First-principles data

formula & space group & functional & result \\
\hline
tetragonal Ag2CuVTe4 & P-42m, No. 111 & r²SCAN+rVV10 & m_e* 2.90 m0 \\
monoclinic HfVTe4 & P2/m, No. 10 & r²SCAN+rVV10 & barycentre of the filled part of the Te 5p band referenced to the Fermi energy -2.59 eV \\
orthorhombic Zr5Ga2Se2 & Cmce, No. 64 & r2SCAN & mean Bader charge on zirconium atoms 1.23 e; mean Bader charge on gallium atoms -1.55 e; mean Bader charge on selenium atoms -1.53 e \\
rhombohedral LaPd6Al12 & R-3m, No. 166 & r2SCAN & mean Bader charge on lanthanum atoms 1.42 e; mean Bader charge on palladium atoms -2.82 e; mean Bader charge on aluminum atoms 1.29 e \\
tetragonal Ba2PtGaAl2 & P4mm, No. 99 & r2SCAN & small-sphere absorption in water over the 400–700 nm range 20 μm²/μm³; small-sphere absorption in water over the 700–1350 nm range 4.7 μm²/μm³ \\
trigonal IrCuSn2 & P-3m1, No. 164 & r2SCAN & small-sphere absorption in water over the 400–700 nm range 15 μm²/μm³; small-sphere absorption in water over the 700–1350 nm range 5.9 μm²/μm³ \\
monoclinic Ce(IO3)3 & P2_1/c, No. 14 & r2SCAN & mean Bader charge on cerium atoms 2.29 e; mean Bader charge on iodine atoms 2.72 e; mean Bader charge on oxygen atoms -1.16 e \\
Pd8SbTe2 & C2/m & r2SCAN & N(E_F) 0.38 per eV per atom \\
BaCa2MgPt & P4/mmm & r2SCAN & plasma energy 3.11 eV; rms Fermi velocity ⟨v_F²⟩^(1/2) 5.33 ×10⁵ m/s; electrical resistivity times electron MFP 28.2 ×10⁻¹⁶ Ω m²; smallest intraband plasma frequency 2.91 eV; largest intraband plasma frequency 3.48 eV; ρλ along the most favorable axis 23.7 ×10⁻¹⁶ Ω m² \\
alluaudite-type NaCdIn2(PO4)3 & - & r2SCAN & P 3p orbital occupancy per atom 1.0; VBM-referenced center of mass of the occupied P 3p partial DOS -4.85 eV; O 2p orbital occupancy per atom 5.0; VBM-referenced center of mass of the occupied O 2p partial DOS -2.61 eV \\
tetragonal ThAl4C4 & I4/m, No. 87 & r²SCAN shifted to the HSE06 gap & calculated absorption edge offset above E_g 0.49 eV; threshold energy for direct absorption of 10 per micrometer 1.91 eV; coefficient of direct absorption for 589 nm light 9.8 per μm; η_max of an ideal 0.5 μm thick solar cell (direct transitions only) 7.3 % \\
orthorhombic SrMgNi2In4 & Amm2, No. 38 & r2SCAN & imaginary part of the interband dielectric function at 0.5 eV 55; imaginary part of the interband dielectric function at 0.75 eV 50; imaginary part of the interband dielectric function at 1 eV 34; imaginary part of the interband dielectric function at 1.25 eV 28; imaginary part of the interband dielectric function at 1.5 eV 22; imaginary part of the interband dielectric function at 2 eV 21 \\
La5Ge2Sb2 & Cmce & r²SCAN+rVV10 & N(E_F) 0.74 per eV per atom \\
tetragonal MoMn2PtN & P4/mmm, No. 123 & r2SCAN & Bader volume averaged over Mo sites 13.4 Å3; Bader volume averaged over Mn sites 10.1 Å3; Bader volume averaged over Pt sites 22.0 Å3; Bader volume averaged over N sites 9.0 Å3 \\
triclinic C15H19ClN2Pd & P-1, No. 2 & r²SCAN+rVV10 & N 2p orbital occupancy per atom 3.4; VBM-referenced center of mass of the occupied N 2p partial DOS -6.03 eV; H 1s orbital occupancy per atom 0.6; VBM-referenced center of mass of the occupied H 1s partial DOS -5.96 eV; Pd 4d orbital occupancy per atom 8.8; VBM-referenced center of mass of the occupied Pd 4d partial DOS -1.59 eV \\
hexagonal LiMg(NH3)2(BH4)3 & P6_3/m, No. 176 & r2SCAN & Li-site V_zz 0.00 ×10²¹ V/m²; Mg-site V_zz -3.19 ×10²¹ V/m²; Mg quadrupolar asymmetry parameter η_Q 0.00; absolute value of eQV_zz/h at the magnesium nucleus 15.3 MHz; highest nuclear quadrupole resonance frequency of magnesium 4.60 MHz; B-site V_zz 0.183 ×10²¹ V/m² \\
orthorhombic Cu4AuGa & Pmmn, No. 59 & r2SCAN & calculated band gap in the presence of spin-orbit coupling 0.00 eV \\
monoclinic Na2CaNpCl8 & P2/m, No. 10 & r²SCAN+rVV10 shifted to the HSE06 gap & refractive index at 589 nm in a direction 36° from the a axis 1.72; index of refraction for b-polarized light (589 nm) 1.75; refractive index (589 nm, 39° from c) 1.76 \\
cubic Sr2GaTcO6 & Fm-3m, No. 225 & r2SCAN & bare conduction-electron plasma energy E_p 2.07 eV; lowest plasmon energy 1.00 eV; width Δ(ħω) of the transparency band above the plasmon 1.86 eV; absorptance averaged over the solar spectrum in the opaque limit 80 %; daylight transmittance of a 10 nm film 93 %; average interband ε₂ between 800 and 2500 nm 0.18 \\
Ca3Mg4Pt4 & Immm & r2SCAN & Mg-site V_zz -0.62 ×10²¹ V/m²; Mg quadrupolar asymmetry parameter η_Q 0.25; absolute value of eQV_zz/h at the magnesium nucleus 2.99 MHz; highest nuclear quadrupole resonance frequency of magnesium 0.886 MHz \\
monoclinic Sr3RhCu & P2_1/m, No. 11 & r2SCAN & maximum ρλ over the transport axes 49.9 ×10⁻¹⁶ Ω m² \\
tetragonal CaPd2SnSb & P4/nmm, No. 129 & r2SCAN & small-sphere absorption in water over the 400–700 nm range 32 μm²/μm³; small-sphere absorption in water over the 700–1350 nm range 5.7 μm²/μm³ \\
orthorhombic KIn2Sn2Br7 & Imm2, No. 44 & r²SCAN + SOC & spin-orbit-induced spin splitting in the valence band 40 meV; valence-band spin-splitting coefficient α 0.24 eV Å; spin-splitting energy ΔE (CB) 240 meV \\
orthorhombic Mg14NiVO16 & Pmmm, No. 47 & r²SCAN+U & Mg–O nearest-neighbor distance 2.07 Å; Ni–O nearest-neighbor distance 2.07 Å; V–O nearest-neighbor distance 2.11 Å \\